DFT results

tetragonal Ru2CoPtNi2Al6 (I4mm)
functional: SCAN
remark: doubtful: it includes the strain energy of another functional's geometry
enthalpy of mixing ΔH_mix from the P4mm end members RuPtNiAl3 and RuCoNiAl3: -36.47 meV/atom